Simulation summary

(102) Co5SiB2 surface [#140] by r2SCAN meta-GGA -> surface energy 2.31 J/m²
(100) In3AsSe3 surface [#8] by r²SCAN+rVV10 (remark: may be polar) -> surface energy 0.62 J/m²
(010) TiRuO4 surface [#65] by r2SCAN meta-GGA -> surface energy 0.88 J/m²
(101) Ga2AlAsSe3 surface [#1] by r2SCAN meta-GGA -> surface energy 0.45 J/m²
(20-1) In31MoTe16Se32 surface [#8] by r²SCAN+rVV10 -> surface energy 0.48 J/m²
(111) TaSi surface [#63] by r2SCAN meta-GGA -> surface energy 1.21 J/m²
(10-10) ferroelectric BaAl2O4 surface by r2SCAN meta-GGA -> surface energy 1.61 J/m²
(100) Ca7Mn(O2)8 surface [#1] by r2SCAN meta-GGA -> surface energy 0.54 J/m²
(110) Ti6ON2 surface [#136] by r2SCAN meta-GGA -> surface energy 2.41 J/m²
N6S5 [C2/c], (20-1) surface by r²SCAN+rVV10 -> surface energy 0.18 J/m²
(201) PrPdSb2 surface [#129] by r2SCAN meta-GGA -> surface energy 0.83 J/m²
TiNi6Zn [Cmmm], (001) surface by r2SCAN meta-GGA -> surface energy 2.20 J/m²